| Compound | Space group | System | Theory | Remark | Result |
|---|---|---|---|---|---|
| 4H-SiC(0001) surface with one OH bonded to each topmost Si atom | - | B atom (bonded to 3 F, and to O of the surface) of intact adsorbed BF3, coverage 1.02 per nm² | r2SCAN on r2SCAN+rVV10 geometries | an idealized termination | net Bader charge of the boron atom in the ground state 2.46 e; final-state Bader charge of B, including the core-hole charge 2.33 e; change in adsorbate Bader electron population from the ground state to the core-hole state (overestimates electron transfer) 0.40 |
| Al | Fm-3m | interstitial B at the intrinsic stacking fault on (111) | r2SCAN (VASP) | - | QTAIM charge of B at the energetically most favorable site in the fault -3.5 e; minimum B–Al separation for the most stable site within the fault 2.119 Å; boron Bader net charge away from the fault (bulk-like site) -3.6 e; minimum B–Al distance far from the fault plane 2.124 Å; ΔV_rel at a site remote from the fault plane 10.4 Å³ |
| Ge | Fd-3m | B on Ge's site at the extrinsic stacking fault on (111), charge 0, with its carrier, as in a heavily doped crystal | r2SCAN (VASP) | - | Bader charge of B at the site nearest the fault plane -0.3 e; d_min(B–Ge) at the site closest to the fault plane 2.148 Å; B off-site displacement (site nearest the fault plane) 0.00 Å; boron Bader net charge away from the fault (bulk-like site) -0.3 e; minimum B–Ge distance far from the fault plane 2.150 Å; B off-site displacement (far from the fault plane) 0.01 Å |
| bare (010) surface of NiSi (space group Pnma, b < a and b < c) | - | B atom (bonded to 3 Cl, and to Si of the surface) of intact adsorbed BCl3, coverage 0.89 per nm² | r2SCAN on r2SCAN+rVV10 geometries | the thin slab distorts; the surface is metastable, as it has a lower form; at best metastable, as a reacted form is lower | net Bader charge of the boron atom in the ground state 0.92 e; final-state Bader charge of B, including the core-hole charge -0.10 e; change in adsorbate Bader electron population from the ground state to the core-hole state (overestimates electron transfer) 0.78 |
| TaN | P-6m2 | B migration by the interstitial mechanism, at rest B takes a site of N and pushes that atom out, at the highest saddle for diffusion within the (001) plane, B next to 2 N | r²SCAN | - | net Bader charge of boron 0.03 e; QTAIM atomic basin volume of B 6.2 Å³ |
| hexagonal BN | - | vacancy-vacancy pair (V(B)–V(N)), at the measured lattice, charge 0, atom: B with 2 N at 1.44 to 1.49 Å and 1 B at 1.94 Å, 1.3 Å from the defect | r²SCAN | - | net Bader charge on B in the ground state 1.47 e; change in B Bader charge relative to the perfect crystal -0.75 e |
| α-GaN | - | B-vacancy pair (B(Ga)–V(N)), charge +3, atom: B with 3 N at 1.52 to 1.53 Å, part of the defect | r²SCAN | - | net Bader charge on B in the ground state 2.18 e |
| Ru | P6_3/mmc | interstitial B at the coherent twin boundary on (10-11) | r²SCAN | - | QTAIM charge of B at the energetically most favorable site in the fault -0.09 e; dNN(B), lowest-energy fault site 2.019 Å; boron Bader net charge away from the fault (bulk-like site) -0.12 e; shortest interatomic distance to B at a site far from the fault 2.014 Å; ΔV_rel at a site remote from the fault plane 8.6 Å³ |
| CoAl | Pm-3m | interstitial B, most stable site, B next to 2 Co and 4 Al | r²SCAN | run without spin, though r2SCAN would give the crystal moments | net Bader charge of boron -1.36 e; QTAIM atomic basin volume of B 11.0 Å³ |
| OsAl | Pm-3m | B trapped at a vacancy of Al, B next to 8 Os and 6 Al | r²SCAN | - | net Bader charge of boron -0.04 e; QTAIM atomic basin volume of B 7.9 Å³ |
| α-cristobalite SiO2(101) with 4.9 Q³ silanols/nm² | - | B atom (bonded to 3 F, and to O of the surface) of intact adsorbed BF3, coverage 0.61 per nm² | r2SCAN on r2SCAN+rVV10 geometries | - | net Bader charge of the boron atom in the ground state 2.46 e; final-state Bader charge of B, including the core-hole charge 2.35 e; change in adsorbate Bader electron population from the ground state to the core-hole state (overestimates electron transfer) 0.35 |
| hydroxylated m-ZrO2(-111) at a bridging OH coverage of 4.5 nm⁻² | - | B atom (in B2H6; bonded to 3 H, and to O of the surface) of reacted B2H6 (rearranged), coverage 0.75 per nm² | r2SCAN on r2SCAN+rVV10 geometries | other products may be lower | net Bader charge of the boron atom in the ground state 1.96 e; final-state Bader charge of B, including the core-hole charge 0.55 e; change in adsorbate Bader electron population from the ground state to the core-hole state (overestimates electron transfer) 0.50 |
| Ti | P6_3/mmc | interstitial B (B(i)) diffusion, at the highest saddle for diffusion within the (001) plane, B next to 6 Ti | r²SCAN | - | net Bader charge of boron -2.14 e; QTAIM atomic basin volume of B 16.2 Å³ |
| substitutional B on the Ta site in amorphous Ru50Ta50 | - | mean over sites | r²SCAN | a learned potential made the glass | QB(B) -0.57 e; Bader region volume of the B atom 10.2 Å³; atomic magnetic moment of B 0.0 μ_B; nearest-neighbor distance of B 2.13 Å |
| Ir | Fm-3m | interstitial B at the coherent twin boundary on (111) | r²SCAN | - | QTAIM charge of B at the energetically most favorable site in the fault 0.34 e; dNN(B), lowest-energy fault site 2.042 Å; boron Bader net charge away from the fault (bulk-like site) 0.39 e; shortest interatomic distance to B at a site far from the fault 2.055 Å; ΔV_rel at a site remote from the fault plane 8.7 Å³ |
| hydroxylated (0001) surface of wurtzite ZnO with 5.6 bridging OH groups per nm² | - | B atom (in BCl; bonded to Cl, and to 2 O of the surface) of reacted BCl3 (split into BCl (on O) and 2 × Cl (on Zn)), coverage 0.92 per nm² | r2SCAN on r2SCAN+rVV10 geometries | the slab has an unscreened polarization field; other products may be lower | net Bader charge of the boron atom in the ground state 2.27 e; final-state Bader charge of B, including the core-hole charge 1.65 e; change in adsorbate Bader electron population from the ground state to the core-hole state (overestimates electron transfer) 0.90 |
| RhSi | Pnma | B trapped at a vacancy of Rh, B next to 3 Si and 2 Rh | r²SCAN | - | net Bader charge of boron -0.96 e; QTAIM atomic basin volume of B 11.4 Å³ |
| Ag | Fm-3m | interstitial B at the intrinsic stacking fault on (111) | r2SCAN (VASP) | - | QTAIM charge of B at the energetically most favorable site in the fault 0.0 e; minimum B–Ag separation for the most stable site within the fault 2.182 Å; boron Bader net charge away from the fault (bulk-like site) 0.0 e; minimum B–Ag distance far from the fault plane 2.181 Å; ΔV_rel at a site remote from the fault plane 11.1 Å³ |
| gaseous boron trichloride (BCl3) | - | B atom (bonded to 3 Cl), isolated molecule | r2SCAN on r2SCAN+rVV10 geometries | - | net Bader charge of the boron atom in the ground state 2.07 e; final-state Bader charge of B, including the core-hole charge 0.66 e |
| GaSb | F-43m | B on Ga's site at the intrinsic stacking fault on (111), charge 0 | r²SCAN | - | Bader charge of B at the site nearest the fault plane -0.33 e; distance between boron and its closest atom, for B on the site nearest the fault plane 2.366 Å; boron Bader net charge away from the fault (bulk-like site) -0.33 e; shortest interatomic distance to B at a site far from the fault 2.371 Å; ΔV_rel at a site remote from the fault plane -25.2 Å³ |
| Al3Sc | Pm-3m | B trapped at a vacancy of Al, B next to 4 Al and 4 Sc | r²SCAN | - | net Bader charge of boron -2.28 e; QTAIM atomic basin volume of B 21.7 Å³ |
| TiSi | Pnma | B trapped at a vacancy of Ti, B next to 3 Si and 6 Ti, host Si displaced off the lattice sites | r²SCAN | - | net Bader charge of boron -1.80 e; QTAIM atomic basin volume of B 13.4 Å³ |
| cubic BAs | F-43m | Zn on B's site, charge -1, atom: B with 4 As at 2.05 to 2.08 Å, 3.4 Å from the defect | r²SCAN | - | net Bader charge on B in the ground state 0.18 e; change in B Bader charge relative to the perfect crystal 0.01 e |
| TaC | Fm-3m | B trapped at a vacancy of C, B next to 6 Ta | r²SCAN | - | net Bader charge of boron -1.68 e; QTAIM atomic basin volume of B 11.3 Å³ |